Calculated properties

ordered AlTe0.25Se0.5S0.25, 2D sheet by PBE+D3(BJ) (remark: doubtful) => E_vac − E_VBM 5.3 eV